First-principles data

formula	space group	system	method	result
V8O9	Cm	-	r2SCAN+U	E_form -2.2 eV per atom
GaInSc2	P4/mmm, #123	-	r²SCAN	largest atomic magnetic moment 0.29 Bohr magnetons; μ0M 0.00 T; magnitude of the spin polarisation of the Fermi-level density of states 0.0 %; energy by which FM order is favored over the best competing order -5 meV per magnetic atom
Ni9TiZr2	R-3m, #166	-	GGA-PBEsol	volume 12 Å³/atom
BeYNaF6	P-6, #174	-	r²SCAN	E_form -3.7 eV per atom
SnNiCs2Cl6	Fm-3m, #225	-	r2SCAN+rVV10	net magnetization 0.0 μB per atom
CrZnKO3	R3m, #160	start: HSE06	DFT (HSE06)	HSE06 starting-point band gap for G0W0 3.56 eV
AlGaZnTe4	I-4, #82	-	r2SCAN+rVV10	theoretical lowest direct bandgap 1.61 eV
gallium germanium telluride	P-3m1, #164	-	HSE	theoretical lowest direct bandgap 1.18 eV